First-principles data

| Formula | System | Method | Remark | Result |
|---|---|---|---|---|
| rhombohedral AlLaO₃ | Si–Mg defect pair (Si_Al–Mg_Al), ground-state configuration in each charge state | DD-r2SCAN | rough, as the host's stress is far from linear; not checked against measurements | ∂(ε(+1/0) − E_VBM)/∂P -5 meV/GPa; d[EC − ε(+1/0)]/dP -3 meV/GPa |
| A-La₂O₃ | Sr–Hf defect pair (Sr_La–Hf_La), ground-state configuration in each charge state | HSE | depends on the cell's size; not checked against measurements | ∂(ε(-1/-2) − E_VBM)/∂P 26 meV/GPa; d[EC − ε(-1/-2)]/dP -20 meV/GPa |